Simulation summary

We ran RPBE//rev-vdW-DF2 on H loss from adsorbed CH2CHCH2 to give CH2CHCH* and H* on Al/Ir-terminated IrAl(110) with 3.9 atoms/nm² of predeposited Al (supercell area of 1.02 nm²) (remark: not checked against measurements) and found that its reaction energy (each species adsorbed separately) is -0.21 eV.
We ran hybrid DFT (HSE06) on S on O's site in HfZrO4 (space group Pc) (on the O site with 2 Hf + 2 Zr neighbours at a mean 2.19 Å, net spin 1 μB at charge +5 and 0 μB at charge +4, in a metastable form at charge +5) (remark: it has rearranged away from the named sites; one charge is never the lowest (negative U); an unsure charge correction; a lower structure may be missing; the host also self-traps holes; such barriers missed their lab check, and real ones can be far lower) and found that its classical capture barrier from the configuration-coordinate curves (hole capture at charge +4) is 0.18 eV and its Marcus capture barrier (hole capture at charge +4) is 0.18 eV.
When vacancy-mediated migration of Fe in NbSi2 (space group P6222, no. 180) (substitutional on the Nb site, paired with V_Nb) is calculated with PBEsol on r2SCAN geometries (remark: the same calculation in r2SCAN missed its lab check; an upper bound), the activation energy of diffusion at a fixed vacancy concentration is 4.59 eV.
We ran rev-vdW-DF2 on the reaction Rh(EtCp)(cod)* → Rh(cod)* + (EtCp)* on Rh(100) (cod: 1,5-cyclooctadiene) (remark: this method missed its lab check; only an estimate, as no saddle converged) and found that its energy of the transition state relative to the gas-phase reactant is -1.59 eV.
When the band of the antisymmetric Ge-H stretch of GeH3 bonded to Ge (2 modes per cell) at the reacting site after the step Ge2H6(g) → GeH3* + GeH3* (at two bonded surface atoms (bare Ge and bare Ge)) on Si(110) with adsorbed H covering the rest of the surface (1.3 nm² surface cell) is calculated with rev-vdW-DF2 (remark: the product may have lower forms), the harmonic wavenumber (intensity-weighted mean) is 2054 cm-1.
When interstitial Ni (Ni_i) in ordered ZnSe0.25S0.75 (space group P-43m, no. 215) (ordered compound, μ_i set to the pure elements) is calculated with r2SCAN with HSE06 band edges (remark: a lower state may be missing; not checked against measurements), the formation energy with Fermi level in mid gap is 2.01 eV and the most stable charge with Fermi level in mid gap is 1 e.
When a Cr-on-Ga substitution (Cr_Ga) in wurtzite GaN (space group P63mc, no. 186) (charge state 0, 3 unpaired spins, isotropic average) is calculated with HSE06 (partly with r2SCAN force constants) + T-matrix and Boltzmann transport (remark: the same calculation in r2SCAN missed its lab check; leaves out scattering by the defect's spin or reorientation; from a small supercell, whose images affect the defect strongly; the force constants are rough), the lattice thermal conductivity at 300 K (1e17 defects/cm³) is 238 W/(m K), the lattice thermal conductivity at 300 K (1e18 defects/cm³) is 235 W/(m K), the lattice thermal conductivity at 300 K (1e19 defects/cm³) is 213 W/(m K), the lattice thermal conductivity at 300 K (1e20 defects/cm³) is 133 W/(m K) and the lattice thermal conductivity at 300 K (1e21 defects/cm³) is 44.5 W/(m K).
When Bi migration by the vacancy mechanism in TaN (space group P-6m2) (on Ta's site, paired with a vacancy of Ta) is calculated with optB86b-vdW on r2SCAN geometries (remark: not checked against measurements; a structure wasn't relaxed in its final electronic state; activation energies built on it missed their lab check), the migration barrier (within the (001) plane) is 3.86 eV, the upper bound on the migration barrier (in all three dimensions) is 4.18 eV and the top of the highest hop in which the guest moves (above the lowest guest-vacancy pair) is 1.87 eV.